Simulation summary

Task: estimate the DFT (LDA) result for Sc5PSe4 (100) in I4/m (17.0 Å slab).
Answer: average DOS within approximately ±0.2 eV of the Fermi level 0.616 states/eV per atom

Q: What does DFT-PBEsol give for a (001)-oriented surface of scandium nickel germanide (ScNi2Ge3) in I4/mmm (11.9 Å slab)?
A: The average DOS within approximately ±0.2 eV of the Fermi level is 0.736 states/eV per atom.

Q: What does DFT-r2SCAN give for Hf2ZrNbN4 in I-4m2?
A: The average DOS within approximately ±0.2 eV of the Fermi level is 0.372 states/eV per atom.

Q: What does DFT-r2SCAN give for intermetallic FeCo5 (010) in Cmmm (21.0 Å slab)?
A: The average DOS within approximately ±0.2 eV of the Fermi level is 0.608 states/eV per atom, the spin polarization ratio near the Fermi energy is -64.15 % and the maximum atom-resolved spin moment is 2.955 μ_B.